DFT results

| crystal | space group | theory | largest long-lived d-shell local moment in the paramagnetic state [Bohr magnetons] | highest instantaneous on-site magnetic moment of the d electrons [Bohr magnetons] | QP mass enhancement |
|---|---|---|---|---|---|
| cubic Mo2NiGa | F-43m | PBEsol+DMFT | 0.158 | 1.711 | 1.321 |